A (001) slab of lithium ytterbium oxide (about 7 Å thick, with erbium in place of the outermost ytterbium) was studied in DFT-PBEsol, where its work function equals 3.7 eV. A (110) slab of Zr5NO2 (approximately 10 Å thick, indexed in the ordered unit cell, with S on the outermost O sites) was studied in DFT-PBEsol, where its work function equals 3.4 eV.